Calculated properties

Formula & Symmetry & Case & Theory & Remark & Result \\
\hline
magnesium zinc sulfide MgZn$_2$S$_3$ & Imm2 & (010) surface plane, 17.4 Å slab & sX-LDA & doubtful: it includes the strain energy of another functional's geometry & surface energy 0.6 J/m² \\
scandium cobalt antimonide ScCo$_4$Sb$_2$ & P4$_2$/mnm & - & hybrid DFT (HSE06) & - & magnetic moment 1.0 μB per atom \\
ordered Hg$_{0.6}$Zn$_{0.4}$Te & C2 & - & DFT-PBEsol & - & bulk modulus 45 GPa \\
IrCuIn$_4$ intermetallic & P4/mmm & neutral Ir monovacancy (VIr), 24 atoms/cell & HISS & - & density of states within about 0.4 eV of the Fermi level 0.367 states/eV per atom \\
In$_5$Sn intermetallic & R32 & (10$\bar{1}$0) surface plane, 8.2 Å slab & hybrid DFT (HSE06) & - & computed band gap 0.0 eV \\
Mg$_3$Au$_2$Zn$_2$ intermetallic & Cmmm & neutral interstitial H atom (H$_{\mathrm{i}}$), 28 atoms/cell & DFT (r2SCAN) & - & largest shift of a host atom 0.069 Å \\
Nb6Mo5Ru & Immm & (001) surface, 6.8 Å film & DFT (r2SCAN) & - & mean distance to the nearest neighbour 2.721 Å; distance between the film's outermost nuclei 4.439 Å; shortest distance between two atoms 2.694 Å \\
ordered Cd$_{0.5}$Zn$_{0.5}$S$_{0.8}$Te$_{0.2}$ & P1 & Sb on the Cd site (SbCd) (site 5 of 5), 1 in every 10 substituted & DD-r2SCANH & doubtful & computed widest gap near the Fermi level 1.279 eV \\
Ag$_3$Cu$_3$Al intermetallic & R3m & - & hybrid DFT (HSE06) & - & density of states within about 0.4 eV of the Fermi level 0.229 states/eV per atom \\
radium sulfide RaS$_2$ & C2/c & - & hybrid DFT (HSE06) & doubtful: it includes the strain energy of another functional's geometry & formation energy -1.5 eV per atom \\
Sc$_8$Ge$_3$BiTe$_4$ & R$\bar{3}$m & neutral Te monovacancy (VTe) (site 2 of 2), 32 atoms/cell & DFT-PBEsol & - & density of states within about 0.4 eV of the Fermi level 0.390 states/eV per atom \\
corundum-type Ti$_2$O$_3$ & R$\bar{3}$c & Si on the O site (SiO), 1 in every 24 substituted & vdW-DF3-opt2 & doubtful: the average over energy may be far from the value at the Fermi level itself, and can even change the other way & density of states within about 0.4 eV of the Fermi level 0.522 states/eV per atom \\